formula & symmetry & system & theory & result & experiment \\
\hline
Li2PbSn & P4/mmm & uniaxial [110] strain of +3% & DFT (PBE) & unit-cell edge length a 5.029 Å; unit-cell edge length c 3.472 Å; mass per unit volume 6.430 g/cm³; mean NN distance 3.055 Å; distance from lead to the closest atom in its first coordination shell 3.055 Å; longest Pb bond length in the first coordination shell 3.055 Å & - \\
Cu2HgSnSe4 & I-4 & +1% biaxial strain in the (001) plane & DFT (PBE) & unit-cell edge length a 5.939 Å; unit-cell edge length c 11.70 Å; mass per unit volume 6.132 g/cm³; mean NN distance 2.499 Å; distance from copper to the closest atom in its first coordination shell 2.434 Å; longest Cu bond length in the first coordination shell 2.461 Å & unstrained Cu2HgSnSe4 (tetragonal, I-42m): density = 6.47 g/cm³ \\
ZrWGa6 & C2/m & (010) in-plane biaxial strain of +1% & DFT (PBE) & unit-cell edge length a 9.739 Å; unit-cell edge length b 3.836 Å; unit-cell edge length c 7.759 Å; mass per unit volume 8.649 g/cm³; mean NN distance 2.709 Å; distance from tungsten to the closest atom in its first coordination shell 2.679 Å & - \\
chromium nitride & I4/mmm & uniaxial [110] strain of -1.6% & DFT (PBE) & unit-cell edge length a 2.913 Å; unit-cell edge length c 4.127 Å; mass per unit volume 6.259 g/cm³; mean NN distance 2.040 Å; distance from chromium to the closest atom in its first coordination shell 2.040 Å; longest Cr bond length in the first coordination shell 2.080 Å & unstrained CrN (NaCl type, Fm-3m): density = 6.1 g/cm³ (X-ray density, X-ray powder diffraction) \\
In4AlGaSe3S3 & Cm & (001) in-plane biaxial strain of -2% & PBE+D3(BJ) & unit-cell edge length a 11.06 Å; unit-cell edge length b 3.824 Å; unit-cell edge length c 14.39 Å; mass per unit volume 5.184 g/cm³; mean NN distance 2.528 Å; distance from selenium to the closest atom in its first coordination shell 2.636 Å & - \\
HfTi3Si4 & Pm & -3% biaxial strain in the (001) plane & DFT (PBE) & unit-cell edge length a 4.927 Å; unit-cell edge length b 3.570 Å; unit-cell edge length c 6.834 Å; mass per unit volume 6.002 g/cm³; mean NN distance 2.463 Å; distance from silicon to the closest atom in its first coordination shell 2.365 Å & - \\
Hf2ZrRuN4 & Pmmm & - & r2SCAN meta-GGA & unit-cell edge length a 3.212 Å; unit-cell edge length b 4.536 Å; unit-cell edge length c 6.192 Å; mass per unit volume 11.14 g/cm³; mean NN distance 2.215 Å; distance from zirconium to the closest atom in its first coordination shell 2.249 Å & - \\
AlNbTe4 & I222 & - & rev-vdW-DF2 & unit-cell edge length a 5.911 Å; unit-cell edge length b 6.113 Å; unit-cell edge length c 11.54 Å; mass per unit volume 5.021 g/cm³; mean NN distance 2.639 Å; distance from niobium to the closest atom in its first coordination shell 2.635 Å & - \\